Simulation summary

Crystal	Symmetry	Method	Bulk modulus K [GPa]
rhombohedral Zn2FeAl3O8	R-3m, #166	r²SCAN+U	204
rhombohedral Ni7Pt25	R-3m, #166	r2SCAN	247